Computed values

Compound, Space group, Functional, Density ρ [g/cm3], ⟨dNN⟩ [Å], Unit-cell parameter a [Å], Length of lattice vector c [Å], Average distance from the Pt site to its 12 nearest neighbors [Å]
Cr3Pt4, No. 139, DFT-r2SCAN, 16.25, 2.598, 2.666, 26.93, 2.730